| Crystal | Space group | System | Theory | Remark | Result |
|---|---|---|---|---|---|
| Ti4AsN2S | #187 | - | r2SCAN | - | formation enthalpy -1.60 eV/atom |
| Na3Sc(BO3)2 | P21/c | - | r²SCAN shifted to the HSE06 gap | - | 589 nm refractive index for polarization 8° off the c-axis 1.63; index of refraction along b at a wavelength of 589 nm 1.70; refractive index (589 nm, nearly ⊥ bc plane) 1.71 |
| C14H10Br2CuN4 | P21/c | - | r²SCAN+rVV10 | - | C–H nearest-neighbor distance 1.08 angstrom; minimum N–N interatomic distance 1.32 angstrom; minimum C–C interatomic distance 1.38 angstrom; Cu–N nearest-neighbor distance 1.99 angstrom; Cu–Br nearest-neighbor distance 2.43 angstrom |
| LaIrSi | #14 | iridium-193 Mössbauer spectra | r2SCAN | - | δ(Ir) relative to metallic Ir 1.23 mm/s |
| Zr4C2PS | #187 | - | r2SCAN | - | imaginary part of the dielectric constant due to interband transitions at 3 eV 14; imaginary part of the dielectric constant due to interband transitions at 5 eV 9.7 |
| Sr2NiSi3 | #69 | - | r2SCAN | - | unscreened Drude plasma frequency ħω_p 3.15 eV; minimum Drude plasma frequency over polarization directions 1.71 eV; lowest plasmon energy ħω_pl 13.14 eV; solar energy absorption of an opaque layer 56 %; luminous transmittance T_lum for a 10 nm thin film 45 %; bandwidth of hyperbolic dispersion 0.11 eV |
| ScZrV2Sb2 | #107 | - | r2SCAN | With all its spins parallel, the crystal lies 164 meV per spin above this order in r2SCAN, which is far less than in the model. So its spins don't follow the model, and none of these values can be relied on | avg. spin mag. moment per V (own + induced) 1.73 Bohr magnetons |
| C11H12Cl2N2OS2 | #2 | - | r²SCAN+rVV10 shifted to the HSE06 gap | - | static index of refraction (electronic only) 1.81; optical dielectric constant 3.28; real refractive index (589 nm) 1.86; optical birefringence (λ → ∞) 0.240; birefringence (λ = 589 nm) 0.274; reciprocal dispersive power 22 |
| Zr6PtGe2 | P-62m | - | r2SCAN | - | imaginary part of the dielectric constant due to interband transitions at 3 eV 13; imaginary part of the dielectric constant due to interband transitions at 5 eV 10 |
| NiAl8 | #139 | - | r2SCAN | - | imaginary part of the dielectric constant due to interband transitions at 0.5 eV 164; imaginary part of the dielectric constant due to interband transitions at 0.75 eV 71; imaginary part of the dielectric constant due to interband transitions at 1 eV 81; imaginary part of the dielectric constant due to interband transitions at 1.25 eV 46; imaginary part of the dielectric constant due to interband transitions at 1.5 eV 35; imaginary part of the dielectric constant due to interband transitions at 2 eV 26 |
| C15H12BrClN2O3 | #9 | - | r²SCAN with spin–orbit coupling | - | valence-band spin splitting 3 meV; spin splitting of the conduction band 0.00 meV |
| LaMo6Se8 | #148 | - | HSE06 | - | calculated band gap in one spin channel 1.47 eV |
| Ca2ZnSbAs | #11 | - | HSE06 | - | calculated band-gap energy 0.89 eV |
| CaMg2Al | #63 | - | r2SCAN | - | rigidity modulus 26.2 GPa; modulus of elasticity 64.0 GPa; Poisson's ratio ν 0.22; crystallographic density Dx 1.90 g/cm³; inverse volume compressibility 37.6 GPa; universal elastic anisotropy (AU) 0.89 |
| tungsten oxytetrachloride | #79 | - | r²SCAN+rVV10 | - | energy separation between the two highest valence bands 0.12 eV |
| Mg2Rh5ZnP2 | P4/mbm | - | r2SCAN | - | partial DOS of Rh 4d states at EF per eV and Rh atom 0.30; partial DOS of Zn 3d states at EF per eV and Zn atom 0.007; partial DOS of P 3p states at EF per eV and P atom 0.15 |
| C4H7LiO6 | P21/c | - | r²SCAN+rVV10 | - | H–O nearest-neighbor distance 0.97 angstrom; H–C nearest-neighbor distance 1.08 angstrom; C–O nearest-neighbor distance 1.24 angstrom; Li–O nearest-neighbor distance 1.92 angstrom |
| Na2(NH3)3BC3N3 | Cmc21 | - | r²SCAN+rVV10 shifted to the HSE06 gap | - | static index of refraction (electronic only) 1.69; optical dielectric constant 2.85; real refractive index (589 nm) 1.75; optical birefringence (λ → ∞) 0.148; birefringence (λ = 589 nm) 0.182; reciprocal dispersive power 14 |
| Ca2PtAu3Al4 | P-4m2 | - | r2SCAN | - | formation enthalpy -0.78 eV/atom |
| cesium plutonyl chloride | #12 | - | r²SCAN+U | - | calculated smallest direct band-gap energy Eg,dir 1.83 eV; bandgap calculated with spin–orbit coupling (SOC) 1.71 eV |
| CuMn3Cr2(PO4)6 | #1 | - | r²SCAN+U | - | average volume of copper atoms by Bader partitioning 8.9 Å³; average volume of manganese atoms by Bader partitioning 7.3 Å³; average volume of chromium atoms by Bader partitioning 8.7 Å³; average volume of phosphorus atoms by Bader partitioning 2.8 Å³; average volume of oxygen atoms by Bader partitioning 14.5 Å³ |
| HgIn2Te2 | P21/m | - | r²SCAN+rVV10 | elastically unstable | stiffness coefficient c11 78.3 GPa; stiffness coefficient c12 17.2 GPa; stiffness coefficient c13 29.9 GPa; stiffness coefficient c22 61.3 GPa; stiffness coefficient c23 30.1 GPa; stiffness coefficient c33 65.0 GPa |
| Cs5Au2Po | #140 | - | r2SCAN | - | average volume per atom 49.6 Å³ per atom |
| C12H14AgF6N6P | #15 | - | r²SCAN+rVV10 | - | electron density-of-states effective mass 9.0 m₀; effective density of states in the conduction band at room temperature 6.7e+20 cm^-3; energy separation between the two lowest conduction bands 0.00 eV; hole effective mass mp* 5.3 m₀; density-of-states mass md* for holes 6.8 m₀; effective density of states in the valence band at room temperature 4.5e+20 cm^-3 |